Rb₂MnSeS₂ (C2/m)
functional: r²SCAN+rVV10
mean electron effective mass: 4.00 electron masses

LaZnInSe₃ (P2₁/m)
functional: r²SCAN+rVV10
volume: 27.0 Å³ per atom